Simulation summary

formula; space group; case; theory; remark; result
InZnPd₄Sc₂; R3̄m; +1.5% biaxial strain parallel to (112̄0); DFT-r2SCAN; -; "lattice constant a 4.583 Å; lattice constant c 22.70 Å; density 8.528 g/cm³; mean distance to the nearest neighbour 2.744 Å; shortest distance from Zn to its first shell of neighbours 2.730 Å; longest distance from Zn to its first shell of neighbours 2.831 Å"
Mo₄Ti₅; P3̄m1; -; HISS; -; density of states within about 0.2 eV of the Fermi level 0.665 states/eV per atom
SnLuO; P4/nmm; -; WC; -; density of states within about 0.2 eV of the Fermi level 0.195 states/eV per atom
PtMnO₃; R3̄; -; MS-PBEl; -; magnetic moment 0.0 μB per atom
InKI₃; R3̄; -; DFT-PBEsol; without LO-TO splitting; highest zone-center phonon 121 cm⁻¹
GaAl₃PAs₃; Cm; -; DFT-r2SCAN; doubtful: it includes the strain energy of another functional's geometry; formation energy -0.6 eV per atom
Pb₆Si₃C; I4̄m2; -; SCAN; doubtful; density of states within about 0.2 eV of the Fermi level 0.395 states/eV per atom
EuPt; P63/mmc; -; DFT-r2SCAN; -; calculated band gap 0.0 eV
PbBeMgGeAs₄; C2; using the MgBeSnPbAs₄ cell parameters; evGW0@r2SCAN; doubtful; calculated band gap 0.4 eV
Ga₂Ni₂S₅; P6₃/mmc; -; DFT-HSE06; -; calculated band gap 0.0 eV
MgSn₄PbSe₆; P2/m; -; PET-OMat-S (machine-learned potential); -; volume 27 Å³ per atom
BiIrCa₂O₆; R3̄; -; DFT-HSE06; doubtful: the run may have ended in a false, metastable or unconverged electronic or spin state; calculated band gap 0.4 eV
TiMg₂S₄; P3̄m1; -; DFT-r2SCAN; -; formation energy -1.5 eV per atom
TiCaSrO₄; Cmcm; -; DFT-r2SCAN; -; elastic Debye temperature 605.5 K
HfAg₃NaS₄; P4̄3m; -; DFT-r2SCAN; -; lowest optical phonon at the zone centre (negative if imaginary) 28.95 cm⁻¹
RuLiO₃; R3̄; -; SevenNet-l3i5 (machine-learned potential); -; volume 11 Å³ per atom